DFT results

At the DD-r²SCANH with spin-orbit coupling level, Cd(H₂PO₂)₂ [C2/c] shows a theoretical band gap of 8.52 eV.

At the B3LYP level, Mg₂CdTeSe₂ [Cmc2₁] shows a theoretical band gap of 2.95 eV.